compound  functional  remark  result
Sn(100) on an ErSb(100) substrate  r2SCAN+rVV10  -  interface separation energy 0.804 J/m²; shortest nearest-neighbor distance across the interface 3.08 Å; junction contact potential -0.0173 eV
HfO₂(111) (baddeleyite structure) covered by Sn(100)  r2SCAN+rVV10  this method failed a lab check: a work of adhesion's change between two substrates  work of interfacial separation per unit area 0.500 J/m²; metal–substrate work of adhesion Wa (not exceeding 2σ_metal) 0.499 J/m²; θc 99.2 deg
Fm-3m LaMg3(110) on Fm-3m TaN(100), fit 2  r2SCAN+rVV10  -  interface separation energy 1.94 J/m²; shortest nearest-neighbor distance across the interface 2.13 Å; junction contact potential 0.622 eV
Ti₂AlC(0001) on a Te(101̄0) substrate  r2SCAN+rVV10  this method failed a lab check: work of separation  interface separation energy 3.50 J/m²
MoSe₂(0001) on a CuInSe₂(101) substrate  r2SCAN+rVV10  -  interface separation energy 0.223 J/m²; shortest nearest-neighbor distance across the interface 3.41 Å; interfacial dipole energy -0.00653 eV
NaBr(100) on an Y₂O₃(110) substrate  r2SCAN+rVV10  -  interface separation energy 0.580 J/m²; shortest nearest-neighbor distance across the interface 2.25 Å; interfacial dipole energy 0.713 eV
Al(111) on a Si₂N₂O(010) substrate, fit 3  r2SCAN+rVV10  this method failed a lab check: work of separation  interface separation energy 1.69 J/m²
CdTe(100) on a monoclinic ZrO₂(111̄) substrate  r2SCAN+rVV10  -  interface separation energy 0.452 J/m²; shortest nearest-neighbor distance across the interface 2.32 Å; interfacial dipole energy 0.684 eV
NiSb(101̄0) on a RuAl₂(101) substrate  r2SCAN+rVV10  this method failed a lab check: work of separation  interface separation energy 1.81 J/m²
Ge(110) on a BaCu₂Se₂(100) substrate  r2SCAN+rVV10  -  interface separation energy 1.43 J/m²; shortest nearest-neighbor distance across the interface 2.32 Å; interfacial dipole energy 0.247 eV
I4/mcm Hf2Si(211) on R-3m TlBiTe2(10-14)  r2SCAN+rVV10  this method failed a lab check: work of separation  interface separation energy 1.90 J/m²
Pt(100) on an IrSi(011) substrate  r2SCAN+rVV10  -  interface separation energy 4.23 J/m²; shortest nearest-neighbor distance across the interface 2.24 Å; junction contact potential 0.936 eV